Calculated properties

[TASK] tetragonal Rb2TeO4 (I4/mmm, tetragonal): mh* (harmonic average over directions) = 2.422 m_0